{"formula": "W2Au10Zn3Pd", "sg": "Amm2, No. 38", "xc": "PBEsol+DMFT", "largest lasting moment of a d shell in the paramagnet [μB]": 0.017, "largest instantaneous moment of a d shell [μB]": 0.666, "mass enhancement of the quasiparticles": 1.002}